Calculated properties

Sn adatom on a free-standing 1H-MoS2 monolayer with a nearest-neighbour S divacancy in the top layer / rev-vdW-DF2 on r2SCAN+rVV10 geometries (remark: not checked against measurements; assumes that the spin changes freely) / barrier to pass through the sheet from where it lands (from above) 5.10 eV / barrier to pass through the sheet from where it lands (from below) 3.78 eV